First-principles data

crystal; space group; case; method; result
ordered Ba0.5Sr0.5AgTeF; P4mm, No. 99; point defect H_F, sublattice concentration 1/8; HISS+SOC; "theoretical widest gap in the density of states around E_F 2.516 eV; theoretical gap between the highest occupied and lowest unoccupied levels 2.516 eV"
TiRhPtAu; I-4m2, No. 119; -; r²SCAN; "average DOS within approximately ±0.2 eV of the Fermi level 0.472 states/eV per atom; mean Fermi speed 4.551 10⁵ m/s"